First-principles data

unsupported 6-cation-layer (001) slab cleaved from ferroelectric o-HfO2 (Pca21), polar axis c, 1×2 cell, with 2 × (OH⁻ added on the positive face and H⁺ added on the negative face), doped with 1 La for Hf and 1 interstitial H per 52 Å² cell, dopants in the outermost cation layer at the polarization's positive face by one-shot HSE06 on r²SCAN+rVV10 orbitals and geometries (remark: not checked against measurements; includes a lasting rearrangement of the host) => energy to dissolve hexagonal La2O3 along with H2O in the host and precipitate monoclinic HfO2 -1.787 eV per La